Formula & Space group & System & Functional & Remark & Result \\
\hline
CH$_{3}$CH$_{2}$OH* → CH$_{3}$CH$_{2}$O* + H* on Mo(110) precovered with 2.9 (CH$_{3}$)$_{3}$CN/nm² & - & 1.75 nm² cell & rev-vdW-DF2 & - & O-H distance in the transition state (breaking bond) 1.17 Å; magnitude of the transition state's imaginary frequency (rigid slab) 1093 cm-1; net Bader charge on the adsorbate in the transition state -0.34 e; zero-point correction to the forward barrier -0.15 eV \\
beta-Si$_{3}$N$_{4}$ & - & Mg$_\text{Si}$–C$_\text{N}$ pair, charge 0, spin 1/2, on the N site with 3 Si at a mean 1.73 Å, about C1 symmetry, nucleus: Mg with 3 N at 1.90 to 1.92 Å and 1 C at 2.27 Å, part of the defect, 2.27 Å from the atom with the most spin & PBEsol on HSE06 geometries & the isotropic part lacks core polarization & isotropic ²⁵Mg hyperfine coupling a -4.90 MHz; axial ²⁵Mg hyperfine coupling b (A∥ = a + 2b) -1.94 MHz \\
adsorbed Sn_4 cluster on the clean (001) surface of C54-type TiSi$_{2}$ & - & lowest form found, unreacted with the surface & r²SCAN+rVV10 & this method missed its lab check; the thin slab distorts; the surface is metastable, as it has a lower form & binding energy per atom against isolated adatoms (positive if bound) -0.13 eV; binding energy per atom against free atoms (positive if bound) 3.98 eV; energy to split into adsorbed clusters of 2 and 2 atoms -0.22 eV \\
VN & P-6m2 & Fe on V's site & optB86b-vdW on r²SCAN geometries & not checked against measurements & solution energy (against bulk Fe and bulk V) 2.79 eV \\
bare tetragonal SrTiO3(001), TiO2-ended & - & ordered monolayer of the alcohol C10H5F17O (R-OH → RO* + H*, R = 1H,1H,2H,2H-perfluorodecyl, H* on a surface anion), 3.3 molecules per nm², 1 per cell & rev-vdW-DF2 & this kind of calculation missed its lab check & monolayer thickness (from the uncoated surface's top atom to the molecules', not counting H) 12.6 Å \\
GeO$_{2}$ on (001) germanium (model 2) & - & O atom (bonded to 2 Ge at 1.73 to 1.88 Å with an angle of 138°; 0.0 Å from the defect's centre; 4.4 Å into the amorphous GeO2 from the interface) at an O dangling bond (backed by one Ge) (charge -1; 4.4 Å into the amorphous GeO2 from the interface) in a stack & PBEsol ΔSCF on HSE06 geometries & atoms' shifts narrowly missed their lab check; one small model of the interface & core-level O 1s binding-energy shift (relative to the same atom without the defect) -1.32 eV; initial-state part of the O 1s shift (relative to the same atom without the defect) -0.58 eV; final-state (screening) part of the O 1s shift (relative to the same atom without the defect) -0.74 eV \\
hydroxylated hexagonal La$_{2}$O$_{3}$(0001) (10.0 OH/nm²) & - & adsorbed product of the step O-H* + AlMe2Cl → O-AlMeCl* + CH4, coverage 0.83 per nm² & r²SCAN on r²SCAN+rVV10 geometries & one of several forms of this termination; the surface is metastable, as it has a lower form; the product may have lower forms & shift of the vacuum level by the adsorbate (relative to the adsorbate-free surface) 0.78 eV \\
pristine surface of amorphous Al$_{2}$O$_{3}$ & - & surface O atom (bonded to Al, and to C of the adsorbate; 0.6 Å above the adsorbate-free surface's top heavy atom) beside reacted CF2 (split into CF (on Al and O) and F (on Al)), coverage 0.90 per nm² & r²SCAN+rVV10 & one small patch, and a learned potential made the glass; other products may be lower & bond length O-Al 1.89 Å; bond length O-C (to the adsorbate) 1.23 Å \\
monoclinic ZrO$_{2}$ & P2$_{1}$/c, no. 14 & H$_\text{i}$–Al$_\text{Zr}$ pair, charge -1, spin 1/2, about C1 symmetry, nucleus: Zr with 7 O at 2.03 to 2.31 Å, 3.92 Å from the atom with the most spin & PBEsol on HSE06 geometries & hardly checked against measurements for such a metal; this charge is never the stable one; the orbital term is left out, and may be large; the isotropic part lacks core polarization & axial ⁹¹Zr hyperfine coupling b (A∥ = a + 2b) 1.34 MHz \\
aqueous [Cd(C2O4)2(H2O)2]²⁻ & - & distorted octahedral, singlet, ligand bound by 4 carboxyl O; ligand, in any protonation state: oxalate & B3LYP-D4/C-PCM with no outer waters & - & highest harmonic wavenumber 3832 cm-1 \\
Si-Si bond cleavage in SiH(SiH$_{3}$)F-SiH$_{3}$ (a cluster model of silicon) by NH$_{2}$O⁻ in aqueous solution & - & 3 further explicit waters, etchant at 1 mol/L, associative path & r²SCAN-D4/SMD//B3LYP-D4 & this method missed its lab check & Gibbs energy barrier at 25 °C (largest rise from the reactants or any minimum reached first) 58.8 kJ/mol; log10 of the Eyring rate per bond in s⁻¹ (25 °C, 1 mol/L of etchant) 2.5 \\
BN & - & recoiling N atom, hexagonal BN structure, bonded to 3 B, 192-atom cell at 0 K, at r2SCAN+rVV10's lattice, kicked along [1 -0.27 -0.73 -0.74], 64° from pointing at a bonded neighbour, on a line that passes 0.7 Å from the B atom 4.0 Å ahead & r²SCAN molecular dynamics & not checked against measurements & energy stored in the relaxed damage (after a recoil of 29.7 eV) 9.35 eV \\